Computed values

DFT (PBEsol) run on HfNbNi₂ (P4/mmm) (remark: without LO-TO splitting) finished: ω_max(Γ) = 199 cm-1
EAM (force field) run on ordered W₀.₃₇₅Mo₀.₆₂₅ (P2/m) (remark: without LO-TO splitting) finished: ω_max(Γ) = 275 cm-1
MACE-MPA-0 (machine-learned potential) run on ScBSb₂ (Cm) (remark: without LO-TO splitting) finished: ω_max(Γ) = 733 cm-1
DFT (PBE) run on CuZnO₂ (P3m1) (remark: without LO-TO splitting) finished: ω_max(Γ) = 454 cm-1
DFT (PBEsol) run on HfSnSe4, sheet (remark: without LO-TO splitting) finished: ω_max(Γ) = 232 cm-1
DFT (PBE) run on SnCSi₆ (R3m) (remark: without LO-TO splitting) finished: ω_max(Γ) = 544 cm-1
SevenNet-0+D3(BJ) (machine-learned potential) run on PbLa₂ZrO₆ (P2₁/c) (remark: without LO-TO splitting) finished: ω_max(Γ) = 665 cm-1
EAM (force field) run on AuCu₂Ti (F4̄3m) (remark: without LO-TO splitting) finished: ω_max(Γ) = 232 cm-1